1. Br5 Cs2 Cu2 I1 [Fmm2, orthorhombic], lattice parameters set to Cs₂Au₂Br₅I values: PBE mean nearest-neighbour distance 2.711 angstrom, mean distance between the Cu site and its first-shell neighbors 2.403 angstrom